Crystal & Symmetry & System & Functional & Remark & Result \\
\hline
Mg$_2$Ga intermetallic & #157 & - & r2SCAN & - & length of lattice vector a 7.762 Å; c-axis lattice parameter 3.392 Å \\
Cd$_2$HgSSe$_2$ & #36 & - & r2SCAN & - & average volume per atom 27.9 Å³/atom \\
Cd$_3$Hg$_2$Se$_2$Te$_3$ & #8 & - & HSE06 & - & theoretical maximum gap around the Fermi energy 0.692 eV; theoretical energy separation between the highest filled and lowest empty states 0.692 eV \\
V$_5$Cr$_4$Zn intermetallic & #123 & (110) surface plane, 6.2 Å film & PBEsol & - & E$_{vac}$ − E$_F$ 4.88 eV \\
B2 FeSi & - & Ag$_{\mathrm{Fe}}$, 12.5% Ag & r2SCAN & doubtful & D(E) averaged from about 0.4 eV below to about 0.4 eV above E$_F$ 0.480 states/eV per atom \\
ordered In$_{0.5}$Ga$_{0.5}$Te & #164 & sheet, 3 layers & rVV10 & doubtful & IP 5.01 eV \\
Au3Al2 & Pnma & In substituting for Au (next to 6 Al and 4 Au), 1 in 24 & r2SCAN & - & D(E) averaged from about 0.4 eV below to about 0.4 eV above E$_F$ 0.218 states/eV per atom \\
Ti$_3$MoAl$_2$ intermetallic & #164 & (10$\bar{1}$0) surface plane, 11.6 Å film & HSE06 & doubtful: it includes the strain energy of another functional's geometry & E$_{surf}$ 2.52 J m-2 \\
delta′-Ti2N & I41/amd & La substituting for Ti, 1 in 20 & vdW-DF-cx & doubtful: it includes the strain energy of another functional's geometry & ΔE$_{sub}$ 3.22 eV \\
calcium tin selenide (CaSnSe$_2$) & #123 & - & PBEsol & - & G$_{VRH}$ 29.31 GPa; polycrystalline Young's modulus (Hill) 74.56 GPa; Poisson's ratio from the Hill-averaged bulk and shear moduli 0.272; longitudinal wave velocity of the polycrystalline aggregate 4.298 km s⁻¹; transverse acoustic velocity v$_T$ in polycrystalline form 2.406 km s⁻¹; Debye temperature from elastic wave velocities 269.2 K \\
Bi$_2$Se$_2$Te (100) surface & #71 & 12.7 Å film & CHGNet 0.3.0 (machine-learned potential) & - & E$_{surf}$ 0.18 J m-2 \\
HfGe & Fm-3m & (001) surface, 5.4 Å film & OFR2 & - & D(E) averaged from about 0.2 eV below to about 0.2 eV above E$_F$ 0.353 states/eV per atom \\
Sc$_3$Pt$_2$Sn$_3$ intermetallic & #157 & neutral V$_{\mathrm{Sc}}$, 24-atom cell & BEEF-vdW & - & D(E) averaged from about 0.4 eV below to about 0.4 eV above E$_F$ 0.484 states/eV per atom \\
MgNbCo$_2$ intermetallic & #225 & (110) surface plane, 8.4 Å film & HISS & - & magnetization M 0.44 μ_B/atom \\
Co$_5$B$_2$Si & #69 & neutral B$_{\mathrm{Co}}$ (4-fold site), 32-atom cell, from the pure elements & LDA & doubtful: it includes the strain energy of another functional's geometry & formation energy 0.76 eV \\
Au$_3$Ga$_2$Al intermetallic & #59 & (001) surface plane, 15.7 Å film & r2SCAN & - & theoretical electronic band gap 0.00 eV \\